First-principles data

| Crystal | Symmetry | System | Method | Remark | Result | experimental value |
|---|---|---|---|---|---|---|
| FePI | Pmn21 | +1% uniaxial strain along [010] | PBEsol+U | - | mean atomic volume 17.6 Å³/atom | - |
| 8H-SiC | #186 | +3% biaxial strain in the (10-10) plane, other dimensions held | DFT (PBEsol) | - | computed band-gap energy 1.38 eV | unstrained SiC (8H, P63mc): band gap 2.86 eV (indirect, exciton gap) |
| Fe2Pt3Ni3 | #65 | +1.5% uniaxial strain along [010] | MACE-MPA-0 (machine-learned potential) | - | mean atomic volume 13.3 Å³/atom | - |
| In2GaP3 | #156 | on the lattice of In2GaAs3 | PET-MAD-S 1.6 (machine-learned potential) | - | Voigt–Reuss–Hill shear modulus 33.56 GPa; Young's modulus (Voigt–Reuss–Hill average) 80.08 GPa; C11 90.72 GPa; C12 22.04 GPa; C13 15.44 GPa; C33 104.6 GPa | - |
| AuMn | #221 | - | PW91 | not the ground state | mean atomic volume 16.6 Å³/atom | - |
| YbReMnSb2 | #156 | at 1 GPa | DFT (PBE) | 4f moments left out | net magnetic moment μ 0.46 μB/atom | - |
| TeSO6 | #148 | - | DFT (PBEsol) | doubtful | computed band-gap energy 1.35 eV | - |
| ZrTaC2 | Pmm2 | -2.25% biaxial strain in the (001) plane, other dimensions held | DFT (PBEsol) | - | average distance from each atom to its closest neighbor 2.214 Å; shortest C–neighbor distance in the first coordination shell 2.205 Å; longest C–neighbour distance in the first coordination sphere 2.314 Å | - |
| MoC | Fm-3m | on the lattice of VC | AM05 | - | computed band-gap energy 0.00 eV | unstrained MoC (NaCl type, Fm-3m): band gap 0 eV (a metal, no gap) |
| MoRe3 | #25 | - | MACE-MPA-0 (machine-learned potential) | - | E_form 0.12 eV per atom | - |
| WNiSi | Amm2 | +3% shear strain between [010] and [100] | DFT (PBEsol) | - | N(E) within ~0.4 eV of E_F 0.614 states/eV per atom | - |
| Ti3HfCN3 | #160 | - | GFN1-xTB (tight binding) | without LO-TO splitting | highest Γ-point phonon frequency 566 1/cm | - |